Mo3Al2C in P4132 | WC | average DOS within approximately ±0.4 eV of the Fermi level 0.676 states/eV per atom